Simulation summary

Calculations on orthorhombic InHfF5 (Immm) with r2SCAN+rVV10 yield a calculated layer band gap of 4.65 eV, a calculated layer least direct gap of 4.91 eV and a calculated layer band gap with spin-orbit coupling of 4.62 eV. With r2SCAN+rVV10, we obtain for orthorhombic AsTe2 (Pnma) a calculated layer band gap of 0.00 eV. Calculations on monoclinic NiP2Se6 (C2) with HSE06 yield a calculated layer band gap of 0.99 eV. Calculations on triclinic Yb2Cu3(TeO3)4Cl4 (P-1) with r2SCAN+rVV10 yield a calculated layer band gap of 0.31 eV and a calculated layer band gap with spin-orbit coupling of 0.35 eV. With HSE06, we obtain for rhombohedral Mn3PtS8 (R-3m) a calculated layer band gap of 1.20 eV. Calculations on monoclinic PtTe2Se2 (C2/m) with r2SCAN+rVV10 yield a calculated layer band gap of 0.00 eV. With r2SCAN+rVV10, we obtain for Cu2NpI6 (C2/m) a calculated layer band gap of 0.00 eV. With HSE06, we obtain for CrV2S6 (P2/c) a calculated layer band gap of 0.81 eV.